## hexagonal B2NSb (space group P-6m2)
LDA results
volume: 14.5 Å³/atom